First-principles data

amorphous Al2O3 surface bearing 7.2 OH groups per nm², HfCl4 adsorbed on a full inhibitor layer of aniline (bound by aniline + OH* → C6H6N* + H2O; 4.5 per nm²), 1.11 nm² of surface per supercell / rev-vdW-DF2//r²SCAN+rVV10 (remark: not checked against measurements; one patch of a glass that a learned potential made; the slab has a lower form) / E_ads of the molecule (negative = bound) -0.30 eV
pristine Ru(0001), RuO4 adsorbed on a full inhibitor layer of hexanethiol (bound by HexSH → C6H13S* + ½ H2; 5.7 per nm²), 1.57 nm² of surface per supercell / r²SCAN+rVV10 (remark: not checked against measurements; the adsorbed precursor is ionized, so this holds only at about one per cell) / E_ads of the molecule (negative = bound) -1.12 eV
a-Si3N4 with 4.3 NH2/nm² and 4.3 NH/nm², MoO2Cl2 adsorbed on a full inhibitor layer of butanoic acid (bound by nPrCOOH + NH2* → C4H7O2* + NH3; 4.3 per nm²), less one molecule per cell,, 1.16 nm² of surface per supercell / ωB97M-V//r²SCAN+rVV10 (remark: not checked against measurements; one patch of a glass that a learned potential made; the slab has a lower form) / E_ads of the molecule (negative = bound) -0.88 eV
bare amorphous HfO2 surface, MoCl5 adsorbed on a full inhibitor layer of aniline (bound by aniline → C6H6N* + H*; 1.7 per nm²), less one molecule per cell,, 1.19 nm² of surface per supercell / optB88-vdW//r²SCAN+rVV10 (remark: not checked against measurements; includes a rearrangement of the surface; one patch of a glass that a learned potential made; the reference layer relaxed to a lower form) / E_ads of the molecule (negative = bound) -2.84 eV
molybdenum (110) surface with an ordered (2×1) oxygen adlayer in three-fold hollows at half-monolayer coverage, tricarbonyl(2,3-dimethylbutadiene)ruthenium adsorbed, 1.12 nm² of surface per supercell / r²SCAN+rVV10 (remark: not checked against measurements; includes a rearrangement of the surface) / E_ads of the molecule (negative = bound) -2.36 eV
bare W(110), Mo(CO)6 adsorbed on a full inhibitor layer of butanal (bound by butanal → C4H7O* + ½ H2; 4.0 per nm²), less one molecule per cell,, 1.48 nm² cell / rev-vdW-DF2//r²SCAN+rVV10 (remark: not checked against measurements) / E_ads of the molecule (negative = bound) -0.56 eV
dried a-SiO2 with strained, exposed Si sites and 1.4 free OH/nm², MoCl5 adsorbed on a full inhibitor layer of aniline (bound by aniline → C6H6N* + H*; 1.4 per nm²), 1.45 nm² of surface per supercell / HSE06-D3(BJ)//r²SCAN+rVV10 (remark: not checked against measurements; one patch of a glass that a learned potential made; the slab has a lower form) / E_ads of the molecule (negative = bound) -1.09 eV
pristine Cu(111), tetrakis(dimethylamido)hafnium adsorbed on a full inhibitor layer of 1,2,4-triazole (bound by triazole → C2H2N3* + ½ H2; 5.4 per nm²), 1.48 nm² of surface per supercell / optB88-vdW//r²SCAN+rVV10 (remark: not checked against measurements) / E_ads of the molecule (negative = bound) -2.20 eV
OH-terminated a-WO3 (4.1 OH/nm²) as a model for tungsten native oxide, Mo(CO)6 adsorbed, 1.46 nm² of surface per supercell / ωB97M-V//r²SCAN+rVV10 (remark: not checked against measurements; one patch of a glass that a learned potential made) / E_ads of the molecule (negative = bound) -0.66 eV
bare TiN(100) surface, (2,4-dimethylpentadienyl)(ethylcyclopentadienyl)ruthenium adsorbed on a full inhibitor layer of acetylacetone (enol) (bound by Hacac → C5H7O2* + ½ H2; 3.4 per nm²), less one molecule per cell,, 1.78 nm² of surface per supercell / rev-vdW-DF2//r²SCAN+rVV10 (remark: not checked against measurements; its electronic state is in doubt) / E_ads of the molecule (negative = bound) -0.50 eV